Q: What does r²SCAN give for a (0 1 0) slab of Ga4N3As [Cm, No. 8] (film thickness 5.0 Å)?
A: The surface energy is 0.90 J/m².

Q: What does HSE06 give for Fr3Y2LuS6 [C2/m, No. 12]?
A: The density is 5.704 g/cm³, the mean distance to the nearest neighbour is 2.943 Å, the lattice constant a is 7.071 Å, the lattice constant b is 12.25 Å, the lattice constant c is 8.498 Å and the β of the conventional cell is 106.1 °.